DFT results

| formula | functional | energy of formation [eV per atom] |
|---|---|---|
| amorphous Te0.87In0.13 | r2SCAN+rVV10 | -0.031 |